KNaPuCl6 (Cm, #8)
functional: GGA-PBEsol
mean K–neighbor distance (5 nearest neighbors): 3.121 Å
mean Na–neighbor distance (5 nearest neighbors): 2.898 Å